a free-standing (101) film of 6 cation layers cut from tetragonal (P42/nmc) HfO2 (indexed on a 3.6 × 3.6 × 5.2 Å cell, bare, doped with 1 Ba for Hf and 1 O vacancy per 45 Å² cell, dopants in the second cation layer) was studied in r²SCAN+rVV10 (remark: not checked against measurements; the doped film is only metastable), where its solution energy (taking up rock-salt BaO and giving off monoclinic HfO2) equals 0.134 eV per Ba and its ΔE_vac(doped) − ΔE_vac(undoped) with ΔE_vac taken as dopant-side face minus far face equals -0.59 eV.